First-principles data

| Compound | Space group | System | Theory | Remark | Result |
|---|---|---|---|---|---|
| CdTe | F-43m, no. 216 | fully relaxed (110)[1-10] shear deformation | DFT (r2SCAN) | past the first instability in r2SCAN | lowest phonon frequency on a small supercell's q-grid at shear strain γ = 49% (zone-center acoustic modes omitted, negative for an unstable mode) -0.44 THz; lowest phonon frequency on a small supercell's q-grid at shear strain γ = 56% (zone-center acoustic modes omitted, negative for an unstable mode) -1.15 THz |
| CuAl2 | I4/mcm, no. 140 | C16-type, sheared along [1-11] on the (110) plane, remaining stresses relaxed to zero | DFT (r2SCAN) | - | lowest phonon frequency on a small supercell's q-grid at shear strain γ = 17.5% (zone-center acoustic modes omitted, negative for an unstable mode) 2.59 THz |
| BAs | F-43m, no. 216 | uniaxial deformation normal to the (111) planes, Poisson effect suppressed | DFT (r2SCAN) | - | min. phonon freq. (12% tensile strain, small-supercell q-points, excl. Γ acoustic modes, imaginary if < 0) 4.57 THz |